First-principles data

In experiments on Cu3SbS4 (famatinite, I-42m), the density is 4.687 g/cm³ (298 K, mineral, pycnometric).
Q: What does DFT-r2SCAN give for enargite-type Cu3SbS4?
A: The modulus of rigidity is 31.3 GPa, the Young's modulus is 82.6 GPa, the Poisson ratio is 0.32, the volumetric mass density is 4.73 g/cm³, the inverse volume compressibility is 76.2 GPa and the universal elastic anisotropy index is 0.31.